First-principles data

We ran PBEsol+DMFT on TiVW4N6 (Pm) and found that its largest lasting moment of a d shell in the paramagnet is 0.206 μB and its largest instantaneous moment of a d shell is 1.736 μB.
We ran PBEsol+DMFT on a substitutional Cr impurity at the Pt site (CrPt) in L12 Fe₃Pt (1 in 8) and found that its largest lasting moment of a d shell in the paramagnet is 2.239 μB and its largest instantaneous moment of a d shell is 3.019 μB.
When a substitutional Ta impurity at the Ir site (TaIr) in Cr1 Ir3 (Pm-3m) (1 in 24) is calculated with PBEsol+DMFT, the largest lasting moment of a d shell in the paramagnet is 1.264 μB and the largest instantaneous moment of a d shell is 2.378 μB.
When P substituting for S (site 3 of 4) in W2MoVS8 (Imm2) (1 in 16) is calculated with PBEsol+DMFT, the largest lasting moment of a d shell in the paramagnet is 0.281 μB and the largest instantaneous moment of a d shell is 1.793 μB.
When a (11-20)-oriented C4 Cr2 Nb1 Ta1 surface (R-3m) (4.6 Å film) is calculated with PBEsol+DMFT, the largest lasting moment of a d shell in the paramagnet is 0.783 μB, the largest instantaneous moment of a d shell is 2.022 μB and the mass enhancement of the quasiparticles is 1.410.
We ran PBEsol+DMFT on a substitutional Ta impurity at the Ti site (TaTi) in O4 Sn2 Ti1 (P4₂/mbc) (1 in 4) and found that its largest lasting moment of a d shell in the paramagnet is 0.861 μB and its largest instantaneous moment of a d shell is 1.382 μB.
When a (001)-oriented Cl3 Mn1 Tl1 surface (Pnma) (7.2 Å film) is calculated with PBEsol+DMFT, the largest lasting moment of a d shell in the paramagnet is 4.877 μB and the largest instantaneous moment of a d shell is 4.889 μB.
We ran PBEsol+DMFT on Bi substituting for Fe in FeNiSnO4 (Imma) (1 in 4) and found that its largest lasting moment of a d shell in the paramagnet is 3.860 μB and its largest instantaneous moment of a d shell is 3.879 μB.
When CsFeF4 (Pbcm) is calculated with PBEsol+DMFT (remark: not the ground state), the largest lasting moment of a d shell in the paramagnet is 4.801 μB and the largest instantaneous moment of a d shell is 4.820 μB.
When Co1 Hf1 In1 Pt1 (R3m) is calculated with PBEsol+DMFT, the largest lasting moment of a d shell in the paramagnet is 1.284 μB and the largest instantaneous moment of a d shell is 1.682 μB.
When a (110)-oriented Co3 Fe4 Pd1 surface (I4₁/amd) (4.1 Å film) is calculated with PBEsol+DMFT, the largest lasting moment of a d shell in the paramagnet is 2.747 μB and the largest instantaneous moment of a d shell is 2.894 μB.
When Mn1 O7 Sn1 Sr3 (I4mm) is calculated with PBEsol+DMFT (remark: not the ground state), the largest lasting moment of a d shell in the paramagnet is 2.983 μB and the largest instantaneous moment of a d shell is 3.185 μB.